rev-vdW-DF2 gives cyclo[C(CH2CH3)(SiCl2)CHCHCHCH](ads) → cyclo[C(CH2CH3)(SiCl)CHCHCHCH](ads) + Cl(ads) on the Ni-terminated (100) surface of δ-Ni2Si, indexed with b < a < c a Si-Cl distance in the transition state (breaking bond) of 3.01 Å, a magnitude of the transition state's imaginary frequency (rigid slab) of 73 cm-1, a net Bader charge on the adsorbate in the transition state of -0.27 e and a zero-point correction to the forward barrier of -0.02 eV.
LAK on r2SCAN geometries predicts that a Zn atom (bonded to 5 O; 2.50 Å from the defect) at an O vacancy (charge +2; the missing O was bonded to 2 In and 2 Zn; nearest metals In at 2.0 Å, Zn at 2.5 Å, In at 2.6 Å, Zn at 3.1 Å and Zn at 3.3 Å) in amorphous InGaZnO4 with a low mass density of 5.53 g cm⁻³ (remark: such values missed their lab check; a learned potential made the glass; includes a lasting rearrangement of the glass) has a quadrupole coupling C_Q of ⁶⁷Zn of -16.7 MHz.
ωB97M-V//r2SCAN+rVV10 predicts that the reaction Ru(tmm)(CO)3 → Ru(tmm)(CO)2* + CO (Ru(tmm)(CO)3 = tricarbonyl(trimethylenemethane)ruthenium) at a full inhibitor layer of CF3COOH (bound by CF3COOH + OH* → C2O2F3* + H2O; 3.4 per nm²) on amorphous SiO2 surface with an OH density of 4.1 nm⁻² (in-plane cell area 1.45 nm²) (remark: not checked against measurements; one patch of a glass that a learned potential made; the separated products may be too high; the slab has a lower form) has a reaction energy (from the separated reactants to the separated products) of 1.31 eV.
DFT (r2SCAN) predicts that Co at the Al position (Co_Al) in α-Al2O3 (uncharged) has an on-site force constant of Co (softest direction) of 31.2 eV/Å², an on-site force constant of Co (intermediate direction) of 32.9 eV/Å² and an on-site force constant of Co (stiffest direction) of 32.9 eV/Å².
DFT (r2SCAN) predicts that a Zn atom (bonded to 4 O; 3.19 Å from the defect) at interstitial H (charge -1; as H on metal; nearest metals Zn at 1.7 Å, Zn at 1.9 Å, Zn at 2.3 Å, Zn at 2.6 Å and Zn at 3.1 Å) in amorphous In-Zn oxide (In:Zn = 1:5) (remark: such values missed their lab check; a learned potential made the glass; usually not the lowest form at this charge) has a quadrupole coupling C_Q of ⁶⁷Zn of -17.1 MHz and a field-gradient asymmetry η of 0.26.
RPBE//rev-vdW-DF2 predicts that the decomposition of surface-bound CH2C(O)CHC(C)O to surface-bound CH2C(O)CHCC and oxygen adatom on Ru(10-11) has an activation barrier from the adsorbed reactant of 1.00 eV.
PBEsol on HSE06 geometries predicts that W on Hf's site in monoclinic HfO2 in P21/c (charge +1, spin 1/2, about C1 symmetry, nucleus: Hf with 7 O at 2.04 to 2.28 Å, 3.41 Å from the atom with the most spin) has a net spin on the atom (in its Voronoi cell) of 0.010 electrons.
DFT (r2SCAN) gives the H–vacancy complex (H_i–V_O) in ZnO (μ_tot(q = +3) = 0 μB, μ_tot(q = +2) = 1 μB, q = +3 in a metastable atomic configuration) (remark: one charge is never the lowest (negative U); the pair isn't bound at some charges; such values missed their lab check) a relaxation energy (charge +3, from the geometry of charge +2) of 1.06 eV.
HSE06 on r2SCAN geometries gives a Zn atom (bonded to 5 O; 3.86 Å from the defect) at interstitial H (charge -1; as H on metal; nearest metals Zn at 1.7 Å, Zn at 1.8 Å, In at 2.2 Å, Zn at 3.3 Å and Zn at 3.3 Å) in amorphous indium-zinc oxide (1:1 In:Zn) (remark: such values missed their lab check; a learned potential made the glass; usually not the lowest form at this charge; includes a lasting rearrangement of the glass) a quadrupole coupling C_Q of ⁶⁷Zn of -18.5 MHz.
scalar-relativistic r2SCAN gives a single gas-phase pair of neutral Ti and Pd atoms (lowest-energy state found, classical scattering from the repulsive branch, Pd incident on Ti at rest, as a function of laboratory energy) (remark: not checked against measurements) a nuclear stopping cross section (at 322 eV) of 523 eV Å², a nuclear stopping cross section (at 967 eV) of 1000 eV Å², a nuclear stopping cross section (at 3223 eV) of 1880 eV Å² and a nuclear stopping cross section (at 9670 eV) of 2900 eV Å².
LDA on r2SCAN+rVV10 geometries gives a shorted capacitor of polar (Pca21) Hf0.5Zr0.5O2 (111) between Ru(0001) electrodes (6 cation planes thick, ordered alloy, hcp Ru strained to fit the film, abrupt single-domain model, polarization counted from cubic fluorite, with 1/2 O added for each outermost cation at its top interface, polarized toward the top interface) (remark: not checked against measurements) an out-of-plane electric field in the film (negative if it opposes the polarization) of 3.3 MV/cm.
BEEF-vdW on rescaled rev-vdW-DF2 geometries predicts that the hexagonal MoSi2(10-11) surface (Si-terminated) containing one B-on-Mo point defect at a depth of 2.4 Å (boron relaxes away from the ideal site) (remark: the same calculation in rev-vdW-DF2 missed its lab check on pure metals; metastable, as the impurity lies lower away from the site; reference state: metastable, as the impurity lies lower away from the site) has a segregation energy (from the like site 4.6 Å deep, negative if this site is favored) of -0.85 eV.
ωB97M-V//r2SCAN+rVV10 gives the O2/Ge(100) adsorption system, bare p(2×2) substrate with buckled dimers (intact molecule, surface coverage 0.78 nm^-2) (remark: the same calculation in r2SCAN+rVV10 missed its lab check; at best metastable, as a reacted form is lower in r2SCAN+rVV10) an adsorption energy (negative if bound) of -1.81 eV.
hybrid DFT (HSE06) gives a Si dangling bond (backed by three O) with As in place of the Si near the interface of SiO2 on Si(001) (3.1 Å into the amorphous SiO2 from interface 1) (remark: one site in one model; not checked against measurements) a passivation reaction energy (negative if exothermic) exchanging atoms with grey As and Si (Fermi level at mid-gap of Si) of 1.61 eV.
DFT (r2SCAN) predicts that a Ga atom (bonded to 4 O; 3.03 Å from the defect) at an O vacancy holding one H (charge +1; as H on metal; the missing O was bonded to 1 In, 1 Ga and 2 Zn; nearest metals Zn at 1.9 Å, Zn at 2.0 Å, Ga at 2.9 Å, Ga at 3.0 Å and In at 3.7 Å) in amorphous indium gallium zinc oxide with an atomic ratio of In:Ga:Zn = 4:2:3 (remark: not checked against measurements; a learned potential made the glass; includes a lasting rearrangement of the glass; without the cell's charged background, about 0.2 eV higher per unit of positive charge; with the core hole its sign may differ) has an initial-state Ga 1s binding-energy shift (relative to its element's mean in the defect-free film) of 0.34 eV and an initial-state Ga 1s binding-energy shift (relative to the same atom without the defect) of 0.08 eV.
DFT (r2SCAN) gives wurtzite GaN with Zn on 6.25% of the cation sites and Mo on 2.08% of the cation sites (stress-free, one quasi-random Ga44Zn3MoN48 cell, single domain) (remark: not checked against measurements) an elastic constant C11 of 345 GPa, an elastic constant C12 of 131 GPa, an elastic constant C13 of 94 GPa, an elastic constant C33 of 369 GPa and an elastic constant C44 of 91 GPa.
RPBE gives the (11-23) twin in WC-type MoP (remark: not checked against measurements) a work of separation of 2.64 J/m².
DFT (r2SCAN) predicts that an O atom (bonded to 3 Ga; 2.48 Å from the defect) at an O vacancy holding two H (charge +2; as one H on metal and a hydroxyl; the missing O was bonded to 3 Ga; nearest metals Ga at 1.8 Å, Ga at 1.8 Å, Ga at 2.6 Å, Ga at 3.1 Å and Ga at 3.5 Å) in amorphous Ga2O3 (remark: such values missed their lab check; a learned potential made the glass) has a quadrupole coupling C_Q of ¹⁷O of 5.77 MHz and a field-gradient asymmetry η of 0.23.
scalar-relativistic ωB97M-V gives an isolated pair of neutral Rb and Pb atoms (lowest electronic state found, relative to the separate atoms) (remark: not checked against measurements) an interaction energy (0.35 Å apart) of 10322.3 eV, an interaction energy (0.4 Å apart) of 7130.1 eV, an interaction energy (0.45 Å apart) of 5016.6 eV, an interaction energy (0.5 Å apart) of 3580.7 eV, an interaction energy (0.6 Å apart) of 1959.6 eV and an interaction energy (0.7 Å apart) of 1156.3 eV.
r2SCAN+rVV10 gives the reaction CH3* + H* → CH4(g) (recombinative desorption) at neighbouring atoms of two dimers in one row (Si-CH3 and Ge-H) on otherwise hydrogen-covered silicon (001)-(2×1) surface (in-plane supercell area 2.36 nm²) (remark: not checked against measurements; a state with two lone dangling bonds may have a lower, spin-polarized form) a reaction energy (to the separated products) of 1.79 eV, a reaction energy (to the adsorbed products, before desorption) of 1.68 eV and a desorption energy of the gaseous product of 0.11 eV.
PBEsol at r2SCAN's lattice gives the N–F complex (N_O–F_O) in sinoite (Si2N2O) (Cs-symmetric defect, net charge 0) a mean distance from N to 2 Si neighbours (for the defect's N) of 1.625 Å and a mean distance from F to 2 Si neighbours (for the defect's F) of 1.788 Å.
PBE0-D3(BJ)//ωB97X-D3(BJ) predicts that gaseous Ni(NMe2) (name: (dimethylamido)nickel) (remark: not checked against measurements; the double hybrid and the other functionals disagree) has a vertical ionization energy of 6.70 eV and an adiabatic ionization energy of 6.66 eV.
RPBE on rescaled rev-vdW-DF2 geometries predicts that substitutional Zn at a site 4.4 Å below the W(110) surface (remark: the same calculation in rev-vdW-DF2 missed its lab check on pure metals) has a substitution energy (Zn taken from solid Zn, W returned to solid W) of 1.16 eV.
DD-PBE0 on HSE06 geometries predicts that a Hf vacancy (V_Hf) in tetragonal HfSiO4 in I41/amd (charge -1, spin 1/2, about C1 symmetry, nucleus: Si with 4 O at 1.63 Å, 3.45 Å from the atom with the most spin) (remark: this charge is never the stable one) has a net spin on the atom (in its Voronoi cell) of 0.000 electrons.
CCSD(T)//ωB97X-D3(BJ) predicts that the gas-phase dissociative ionization e⁻ + AsF2Br → AsFBr + F⁺ + 2 e⁻ (remark: not checked against measurements) has a thermochemical threshold energy at 0 K of 22.06 eV.
PBE0-D3(BJ)//ωB97X-D3(BJ) gives the reaction MoF4Cl2(g) → MoF4Cl(g) + Cl(g) (remark: not checked against measurements) a bond dissociation energy at 0 K of 1.80 eV.
ωB97M-V//ωB97X-D3(BJ) predicts that gaseous Ni(C2H4) (name: (ethylene)nickel) has a change in the cation's energy on relaxing from the neutral's geometry of -0.27 eV.
HSE06 ΔSCF on r2SCAN+rVV10 geometries gives a surface N atom (bonded to H and Si, and to Hf of the adsorbate; donating an H bond to N; level with the adsorbate-free surface's top heavy atom) beside the adsorbed product of the step N-H* + Hf(NMe2)4 → N-Hf(NMe2)3* + HNMe2 on β-Si3N4(10-10) termination carrying 4.5 NH2 + 4.5 NH per nm² (surface coverage 0.76 nm⁻²) (remark: its lab check passed, but had no case like this; the product may have lower forms) a core-level N 1s binding energy (from the vacuum level of the adsorbate-free surface, calibrated to one measured line) of 400.66 eV and a core-level N 1s binding-energy shift (relative to the substrate's own line) of -0.74 eV.
hybrid DFT (HSE06) gives As at the N position (As_N) in AlN (charge +2, spin 1, about Cs symmetry, nucleus: N with 4 Al at 1.84 to 1.90 Å, 3.28 Å from the atom with the most spin, mean of 2 alike) a net p spin on the atom (in its PAW sphere) of 0.037 electrons.
RPBE gives vanadium (V, which isn't a vacancy) on Ti's site in rock-salt TiC in Fm-3m (remark: not checked against measurements) an isotropic principal value of the elastic dipole (positive if it expands the crystal) of -4.3 eV.
CCSD(T)//ωB97X-D3(BJ) gives the gas-phase dissociative ionization e⁻ + BCl2I → BCl2 + I⁺ + 2 e⁻ (remark: not checked against measurements) a thermochemical threshold energy at 0 K of 13.61 eV.
HSE06-D3(BJ)//r2SCAN+rVV10 gives the reaction SiH4(g) → SiH3* + H* (dissociative adsorption) at the two atoms of one dimer (bare Ge and bare Ge) on clean Ge0.875Sn0.125(001)-(2×1) surface of a layer commensurate with the germanium lattice (−1.9% in-plane strain) (in-plane supercell area 2.56 nm²) (remark: r2SCAN+rVV10 missed its lab check on barriers; one random arrangement of the alloy) an activation barrier (from the adsorbed state) of 0.68 eV, a transition-state energy (relative to the separated reactants) of 0.21 eV, a reverse barrier of 1.77 eV and an overall barrier (largest rise from any state to a later one) of 0.68 eV.